Calculated properties

PBEsol on r²SCAN geometries gives C on Si's site at the extrinsic stacking fault on (111) in SiC (F-43m) (charge 0) (remark: not checked against measurements) a segregation energy at the site closest to the fault plane (negative = bound) of -0.013 eV and a segregation energy at the lowest-energy site near the fault (negative = bound) of -0.024 eV.
RPBE on r²SCAN geometries predicts that substitutional Sc on the Al site at the [001](110) unstable stacking fault in cubic RuAl (ruthenium aluminide) (Pm-3m, cubic) (remark: not checked against measurements; the straight path's top, though a path that relaxes sideways is lower) has a segregation energy at the site closest to the fault plane (negative = bound) of 0.031 eV and a segregation energy at the lowest-energy site near the fault (negative = bound) of -0.099 eV.